compound	system	method	remark	directionally averaged hole effective mass (harmonic mean) [m0]
corundum-type Ga2O3	[1-100] axis strained uniaxially by -1.5%	DFT (LDA)	doubtful	1.287